At the HSE level, iridium at an interstitial site in m-HfO2 (spin-polarized, total moment 1 μB at charge state 0 and 0 μB at charge state -1, not the lowest-energy structure but a metastable one at charge state -1) (remark: one charge is never the lowest (negative U); the host also self-traps holes; such barriers missed their lab check, and real ones can be far lower) shows a hole capture barrier from Marcus theory (initial charge state -1) of 1.36 eV.

At the DD-r2SCAN level, the vacancy-chlorine pair (v_Si–Cl_i) in Si (μ_tot(q = +1) = 0 μB, μ_tot(q = 0) = 1 μB) (remark: may be a broken-symmetry spin state; other motions may carry the capture; such barriers missed their lab check, and real ones can be far lower) shows a non-radiative electron-capture barrier by Marcus theory, starting from charge state +1 of 0.17 eV.